Calculated properties

Crystal  Space group  Case  Functional  Remark  Surface energy [J/m²]
PtSbSe (112̄0)  P3m1  15.5 Å thick film  hybrid DFT (HSE06)  doubtful: it includes the strain energy of another functional's geometry  0.70
ruthenium dinitride (100)  Pnnm  10.2 Å thick film  DFT (r2SCAN)  doubtful: it includes the strain energy of another functional's geometry  2.51
Pt₄Ni₅ (110)  C2/m  13.3 Å thick film  hybrid DFT (HSE06)  doubtful: it includes the strain energy of another functional's geometry  1.65
Fr₃As (0001)  P6₃/mmc  22.7 Å thick film  HISS  doubtful: it includes the strain energy of another functional's geometry  0.14
ThCr2Si2-type BaRh₂As₂ (101)  I4/mmm  3.8 Å thick film  WC  doubtful: it includes the strain energy of another functional's geometry  1.16
ordered Mg₀.₈Zn₀.₂In (001)  P1̄  13.5 Å thick film  r2SCAN+D3(BJ)-ATM  -  0.75
W₄Pt₅Cu (110)  P4/mmm  7.7 Å thick film  hybrid DFT (HSE06)  doubtful: it includes the strain energy of another functional's geometry  2.73
MoGeSi (100)  P4/nmm  5.1 Å thick film  HISS  doubtful: it includes the strain energy of another functional's geometry  2.32